| compound | symmetry | case | functional | result |
|---|---|---|---|---|
| tetragonal As1 Ba1 P1 Pd2 | P4mm | - | DFT-PBEsol | bulk modulus 69 GPa |
| tetragonal ordered Sn<sub>0.5</sub>Ge<sub>0.5</sub>O<sub>2</sub>(001) surface | I4<sub>1</sub>/a | t<sub>film</sub> = 10.7 Å | DFT-PBE | ionization energy 7.73 eV |